Crystal & Symmetry & System & Method & Remark & ΔE$_{sub}$ [eV] \\
\hline
Chevrel-phase LaMo$_{6}$S$_{8}$ & - & Se$_{S}$ defect (4-fold site), 1 out of 16 & r²SCAN & - & 0.44 \\
cubic Co$_{3}$NiFe$_{8}$ & Pm$\bar{3}$m, cubic & As$_{Fe}$ defect, 1 out of 16 & r²SCAN & doubtful: it includes the strain energy of another functional's geometry & -1.39 \\
WSSe & - & Cl substituting for S in a sheet, 1 in 12 & PET-OMat-S (machine-learned potential) & - & 0.71 \\
trigonal ordered Sn$_{0.25}$Ge$_{0.75}$ & P3m1, trigonal & Sb$_{Ge}$ defect (next to 4 Ge), 1 out of 27 & PET-OMAD-S (machine-learned potential) & - & 0.31 \\
β-MoB2 & R-3m & C substituting for B (site 1 of 2), 1 in 16 & GGA-PBE & doubtful: it includes the strain energy of another functional's geometry & 1.35 \\
tetragonal ordered Sn$_{0.2}$Si$_{0.8}$C & I$\bar{4}$m2, tetragonal & N$_{C}$ defect (site 1 of 3), 1 out of 25 & GGA-PBE & doubtful & -0.37 \\
orthorhombic CoNi$_{3}$Si$_{8}$ & Cmmm, orthorhombic & Li$_{Ni}$ defect (site 1 of 2), 1 out of 6 & revPBE & doubtful: it includes the strain energy of another functional's geometry & 2.48 \\
monoclinic Cu$_{3}$Al$_{4}$ & C2/m, monoclinic & B$_{Al}$ defect (next to 5 Al and 7 Cu), 1 out of 20 & r²SCAN & doubtful: it includes the strain energy of another functional's geometry & 1.78 \\
hcp Al & P6$_{3}$/mmc, hexagonal & In$_{Al}$ defect, 1 out of 48 & PBE+D3(BJ) & doubtful: it includes the strain energy of another functional's geometry & 0.89 \\
trigonal ZrN & P$\bar{3}$m1, trigonal & O$_{N}$ defect, 1 out of 18 & GGA-PBEsol & - & -1.61 \\
trigonal ordered ZrS$_{0.5}$Se$_{0.5}$Te & P3m1, trigonal & As$_{Te}$ defect (site 1 of 2), 1 out of 8 & PBE+D3(BJ) & - & 1.01 \\
marshite (CuI) & - & Te$_{I}$ defect, 1 out of 16 & SevenNet-l3i5 (machine-learned potential) & - & 0.40 \\
hexagonal NbWSe$_{2}$Te$_{2}$ & P$\bar{6}$m2, hexagonal & Sb$_{W}$ defect, 1 out of 4 & PET-OMAD-S (machine-learned potential) & doubtful: it includes the strain energy of another functional's geometry & 2.54 \\
stishovite (SiO$_{2}$) & P4$_{2}$/mnm, tetragonal & N$_{O}$ defect, 1 out of 16 & GGA-PBE & doubtful: it includes the strain energy of another functional's geometry & 4.10 \\
MoCo2 & I41/amd & Ta substituting for Mo, under -1.2% of biaxial strain in the (001) plane, 1 in 8 & MACE-MPA-0 (machine-learned potential) & - & -0.76 \\
1T-TiSe$_{2}$ & - & La$_{Ti}$ defect, 1 out of 9 & rev-vdW-DF2 & - & 0.29 \\
tetragonal WTaO$_{4}$ & P$\bar{4}$2$_{1}$m, tetragonal & Cl$_{O}$ defect (next to 2 Ta and 1 W), 1 out of 16 & r2SCAN+rVV10 & - & 3.53 \\
rhombohedral ordered Cd$_{0.5}$Hg$_{0.5}$Se$_{0.25}$Te$_{0.75}$ & R3m, rhombohedral & Al$_{Hg}$ defect (next to 4 Te), 1 out of 8 & PBE+D3 & doubtful: it includes the strain energy of another functional's geometry & -0.56 \\
rhombohedral MoSn$_{3}$S$_{8}$ & R$\bar{3}$m, rhombohedral & Al$_{Sn}$ defect, 1 out of 6 & GGA-PBE & - & -1.26 \\
hexagonal WN & P6$_{3}$/mmc, hexagonal & Nb$_{W}$ defect (site 2 of 2), 1 out of 16 & r2SCAN+SOC & doubtful: it includes the strain energy of another functional's geometry & -2.30 \\
cubic NbAl$_{12}$ & Im$\bar{3}$, cubic & Ga$_{Al}$ defect, 1 out of 24 & TPSS & doubtful: it includes the strain energy of another functional's geometry & -0.06 \\
Hg2Zn3S5 & Cm & N substituting for S (site 2 of 5), 1 in 15 & GGA-PBEsol & doubtful: it relaxed to a cell whose proportions differ from the given one's by over 8% & 3.01 \\
LaYS3 & P3m1 & Ca substituting for Y, 1 in 6 & GGA-PBE & - & 1.99 \\
MoSTe & - & Br substituting for S in a sheet, 1 in 12 & GGA-PBE & doubtful & 1.00 \\
trigonal GeBi$_{2}$Sb$_{2}$Te$_{7}$ & P3m1, trigonal & Zn$_{Sb}$ defect (site 2 of 2), 1 out of 6 & PET-OMAD-S (machine-learned potential) & doubtful: it includes the strain energy of another functional's geometry & 0.04 \\
monoclinic Te$_{5}$Se & C2, monoclinic & Sb$_{Se}$ defect, 1 out of 6 & rev-vdW-DF2 & doubtful: it includes the strain energy of another functional's geometry & -0.05 \\
Bi8TeSe3 & P3m1 & In substituting for Bi (site 6 of 8), 1 in 32 & PBE+D3(BJ) & doubtful & 0.43 \\
orthorhombic MnAl$_{6}$ & Cmcm, orthorhombic & Ru$_{Mn}$ defect, 1 out of 4 & GGA-PBE & doubtful: it includes the strain energy of another functional's geometry & -1.07 \\
SbNbS4 & P3m1 & Zr substituting for Nb, 1 in 4 & LDA & doubtful: it includes the strain energy of another functional's geometry & -1.66 \\
hexagonal NbWMo$_{2}$Se$_{8}$ & P$\bar{6}$m2, hexagonal & S$_{Se}$ defect (site 4 of 4), 1 out of 24 & PET-OMat-S (machine-learned potential) & doubtful: it includes the strain energy of another functional's geometry & -0.36 \\
CoRhAl6 & P-6m2 & Si substituting for Al (next to 3 Rh), 1 in 24 & PET-OMat-S (machine-learned potential) & - & 0.61 \\
monoclinic SnSi$_{5}$Ge$_{6}$ & Pm, monoclinic & B$_{Si}$ defect (site 4 of 5), 1 out of 10 & LDA & doubtful: it includes the strain energy of another functional's geometry & 0.90 \\